Relaxed structures from a DFT study of these cases:
- the reaction Ga(N2H4)* + N2H4(g) → Ga(N2H4)2* at a top Ga atom (originally bonded to 5 F) on GaF3(01-12) at its fivefold site
- the reaction Ga(N2H4)2* + 3 F* → Ga vacancy + GaF3(N2H4)2(g) at a top Ga atom (originally bonded to 5 F) on GaF3(01-12) at its fivefold site
- the reaction Ga* + 3 F* → Ga vacancy + GaF3(g) at a top Ga atom (originally bonded to 5 F) on GaF3(01-12) at its fivefold site
- the reaction Ga* + 3 F* + 2 N2H4(g) → Ga vacancy + GaF3(N2H4)2(g) at a top Ga atom (originally bonded to 5 F) on GaF3(01-12) at its fivefold site
- the vacancy left by removing a top Ga atom (originally bonded to 5 F) and 3 F on GaF3(01-12) at its fivefold site
- the etch reaction GaF3(s) + 2 N2H4(g) → GaF3(N2H4)2(g) of bulk GaF3 (R-3c)
- a top Ga atom (originally bonded to 5 F) carrying 1 N2H4 on GaF3(01-12) at its fivefold site
- a top Ga atom (originally bonded to 5 F) carrying 2 N2H4 on GaF3(01-12) at its fivefold site

They can include metastable forms and reference structures, such as a clean host or a free molecule. Learned potentials proposed many of the starting structures, and made any amorphous part.

A slab (F144Ga48H8N4), relaxed in r2SCAN+rVV10 with the first 56 atoms held:
204
Lattice="14.2072 0 0 0.9766 14.1736 0 0 0 30" pbc="T T F"
F 6.819 0.623 6
F 13.922 0.623 6
F 3.511 4.167 6.001
F 10.614 4.166 6
F 7.306 7.71 6
F 14.411 7.71 6
F 3.999 11.253 6
F 11.103 11.253 6
F 2.131 0.551 7.268
F 9.235 0.551 7.268
F 4.355 1.89 7.332
F 11.459 1.89 7.331
F 5.927 4.095 7.269
F 13.031 4.095 7.268
F 1.047 5.433 7.332
F 8.151 5.433 7.331
F 2.62 7.638 7.269
F 9.723 7.638 7.268
F 4.843 8.977 7.332
F 11.947 8.977 7.331
F 6.415 11.182 7.269
F 13.519 11.181 7.269
F 1.536 12.52 7.332
F 8.639 12.52 7.331
Ga 0.254 0.226 7.605
Ga 7.357 0.226 7.605
Ga 4.05 3.77 7.606
Ga 11.153 3.77 7.605
Ga 0.742 7.313 7.606
Ga 7.846 7.313 7.605
Ga 4.538 10.857 7.606
Ga 11.642 10.857 7.605
Ga 3.792 0.278 8.02
Ga 10.896 0.278 8.02
Ga 0.484 3.821 8.02
Ga 7.588 3.821 8.02
Ga 4.28 7.365 8.02
Ga 11.384 7.365 8.02
Ga 0.973 10.908 8.02
Ga 8.076 10.908 8.02
F 7.137 2.047 8.249
F 14.241 2.047 8.249
F 2.252 3.317 8.225
F 9.355 3.317 8.225
F 3.829 5.591 8.25
F 10.933 5.591 8.249
F 6.048 6.86 8.226
F 13.151 6.86 8.225
F 7.626 9.134 8.249
F 14.729 9.134 8.25
F 2.74 10.403 8.226
F 9.844 10.403 8.225
F 4.318 12.678 8.249
F 11.421 12.678 8.249
F 6.536 13.947 8.225
F 13.639 13.947 8.225
F 4.573 3.438 9.461
F 11.694 3.429 9.451
F 1.221 7.018 9.528
F 8.347 7.008 9.469
F 5.064 10.533 9.46
F 12.137 10.581 9.504
F 1.754 14.07 9.463
F 8.855 14.083 9.465
F 3.41 0.887 9.707
F 10.523 0.87 9.714
F 7.198 4.422 9.702
F 14.313 4.418 9.711
F 3.888 7.974 9.702
F 11.045 7.978 9.696
F 7.713 11.514 9.709
F 14.819 11.489 9.719
F 9.571 4.414 10.83
F 4.818 5.779 10.85
F 6.251 7.985 10.818
F 2.948 11.504 10.841
F 5.762 0.909 10.852
F 12.874 0.887 10.861
F 1.015 2.229 10.86
F 8.115 2.25 10.859
F 2.463 4.417 10.859
F 11.946 5.769 10.851
F 8.604 9.332 10.92
F 10.061 11.547 10.922
F 5.291 12.885 10.863
F 12.405 12.873 10.923
F 13.385 7.954 11.001
F 1.513 9.294 10.976
Ga 0.464 0.454 11.212
Ga 7.567 0.478 11.214
Ga 4.273 4.012 11.206
Ga 11.375 4.002 11.186
Ga 8.043 7.559 11.246
Ga 4.75 11.101 11.207
Ga 0.978 7.529 11.347
Ga 11.859 11.102 11.318
Ga 4.527 7.562 11.447
Ga 4.025 0.481 11.47
Ga 11.125 0.468 11.485
Ga 0.722 3.992 11.463
Ga 7.823 4.021 11.458
Ga 11.604 7.54 11.456
Ga 1.209 11.092 11.488
Ga 8.307 11.124 11.477
F 9.804 7.033 11.704
F 2.217 0.062 11.831
F 9.311 0.075 11.843
F 3.729 2.31 11.84
F 10.838 2.305 11.826
F 6.012 3.596 11.832
F 13.121 3.589 11.84
F 7.5 5.829 11.815
F 2.75 7.089 11.837
F 4.234 9.384 11.841
F 11.304 9.36 11.781
F 6.491 10.7 11.817
F 13.627 10.651 11.831
F 0.922 12.93 11.843
F 7.986 12.962 11.824
F 0.434 5.792 11.889
F 0.103 1.117 12.986
F 7.195 1.144 12.979
F 11.008 4.644 12.955
F 3.885 4.659 12.983
F 7.602 8.111 13.01
F 4.371 11.768 12.963
F 11.583 11.685 13.11
F 4.564 0.163 13.235
F 11.677 0.161 13.236
F 1.264 3.6 13.232
F 8.381 3.688 13.213
F 12.079 7.133 13.247
F 5.124 7.177 13.184
F 0.707 8.021 13.203
F 1.803 10.789 13.226
F 8.809 10.849 13.227
F 9.915 8.411 13.769
F 12.249 9.462 14.238
F 2.48 1.094 14.432
F 12 2.438 14.41
F 6.3 4.646 14.412
F 8.719 6.023 14.376
F 3.118 8.159 14.381
F 5.402 9.582 14.426
F 13.921 11.732 14.373
F 6.734 11.775 14.417
F 9.583 1.098 14.474
F 4.885 2.487 14.467
F 1.591 5.892 14.458
F 2.093 13.103 14.479
F 9.128 13.149 14.492
Ga 11.555 4.195 14.628
Ga 4.518 4.286 14.649
F 13.404 4.552 14.567
Ga 4.958 11.383 14.648
Ga 0.69 0.709 14.663
Ga 7.778 0.769 14.67
Ga 8.356 7.849 14.731
Ga 11.321 7.921 14.853
Ga 12.148 11.275 14.912
Ga 8.107 4.3 15.039
H 13.399 6.454 15.043
Ga 1.386 7.742 14.974
Ga 4.906 7.812 14.98
Ga 1.441 11.358 15.05
Ga 4.283 0.717 15.082
Ga 11.385 0.673 15.084
Ga 1.062 4.156 15.056
Ga 8.539 11.382 15.078
F 11.394 5.893 15.343
F 7.986 9.56 15.341
F 3.341 10.873 15.348
F 10.331 10.863 15.34
F 6.132 0.321 15.387
F 13.269 0.264 15.378
F 7.607 2.453 15.413
F 2.899 3.801 15.419
F 9.933 3.773 15.365
F 4.334 5.965 15.429
F 6.688 7.324 15.376
F 0.959 9.526 15.38
F 4.772 13.055 15.431
F 11.869 13.07 15.428
F 0.553 2.38 15.49
N 13.8 7.076 15.745
F 9.816 7.794 16.037
N 12.741 7.928 16.237
H 13.058 8.911 16.37
H 14.096 6.44 16.494
F 12.715 10.588 16.482
F 3.897 1.301 16.681
F 11.127 1.371 16.665
F 0.758 4.823 16.7
F 7.763 4.873 16.65
F 4.588 8.35 16.651
F 1.268 11.83 16.725
F 8.129 11.927 16.687
N 2.092 7.463 16.873
H 3.068 7.794 16.963
H 2.065 6.46 17.064
H 12.417 7.572 17.134
H 1.219 9.095 17.618
N 1.206 8.099 17.831
H 1.624 7.995 18.751
